Calculated properties

With PBEsol on HSE06 geometries, we obtain for a Ga-on-N antisite (GaN) in wurtzite GaN (charge +2, spin 1, about C3v symmetry, nucleus: N with 4 Ga at 1.91 to 1.96 Å, 3.28 Å from the atom with the most spin, mean of 6 alike) a ¹⁴N Fermi contact hyperfine constant of 6.79 MHz, a ¹⁴N anisotropic hyperfine constant b (A∥ = a + 2b) of 1.95 MHz, a C$_Q$(¹⁴N) of 0.47 MHz and an atomic spin population (Voronoi partitioning) of 0.078 electrons.
Calculations on a Ga atom (neighbours O at 1.84, 1.85 and 1.89 Å; H at 1.58 Å; nearest metal Zn at 3.01 Å; 1.58 Å from the defect) at an O vacancy holding one H (charge -1; as H on metal; the missing O was bonded to 2 In and 1 Ga; nearest metals Ga at 2.0 Å, In at 2.6 Å, In at 2.9 Å, Ga at 2.9 Å and Zn at 3.3 Å) in amorphous InGaZnO4 of low density (5.53 g/cm³) with LAK on r2SCAN geometries (remark: such values missed their lab check; a learned potential made the glass; metals trap two of the electrons, and in HSE06 such forms are almost never as stable as charge +1; the sign means little, as η is near 1) yield a C_Q(⁷¹Ga) of -16.9 MHz and a quadrupolar asymmetry parameter η$_Q$ of 0.97.
With PBEsol + Landauer transport, we obtain for the Σ49 (853)[-111] symmetric tilt grain boundary in fcc Ir (remark: the same calculation in r2SCAN missed its lab check) an areal resistance of 0.666 fΩ m², a R̄ of 57.3 % and an areal Landauer conductance of 0.8603 ×10¹⁵ S/m².
With r2SCAN, we obtain for a suspended (001)-oriented film, 0.84 nm in thickness, of NiSi (Pnma) (12-atomic-layer slab, Si-terminated on both sides, unrelaxed spacing of 0.59 Å to the subsurface Ni layer, ordered Cl adlayer (5.9 atoms/nm²) on the top surface, T = 300 K, transport along [010], projected onto atomic spheres) a relative contribution of atomic layer 12 from the top (silicon) to the ballistic conductance of 5.6 %.